First-principles data

| compound | symmetry | theory | result |
|---|---|---|---|
| SrCaHfSnO6 | F-43m | r2SCAN | mean net atomic charge of Sr from Bader analysis 1.64 e; mean net atomic charge of Ca from Bader analysis 1.66 e; mean net atomic charge of Hf from Bader analysis 2.69 e; mean net atomic charge of Sn from Bader analysis 2.62 e; mean net atomic charge of O from Bader analysis -1.44 e |
| Pd5Cu2Bi | I4/mmm | r2SCAN | mean net atomic charge of Pd from Bader analysis -0.23 e; mean net atomic charge of Cu from Bader analysis 0.25 e; mean net atomic charge of Bi from Bader analysis 0.67 e |
| Y2Cu4Zn3Al | P-4m2 | r2SCAN | mean net atomic charge of Y from Bader analysis 1.74 e; mean net atomic charge of Cu from Bader analysis -0.87 e; mean net atomic charge of Zn from Bader analysis -0.37 e; mean net atomic charge of Al from Bader analysis 1.13 e |
| SrCa4InAl5 | P-6m2 | r2SCAN | mean net atomic charge of Sr from Bader analysis 1.18 e; mean net atomic charge of Ca from Bader analysis 1.28 e; mean net atomic charge of In from Bader analysis -2.16 e; mean net atomic charge of Al from Bader analysis -0.83 e |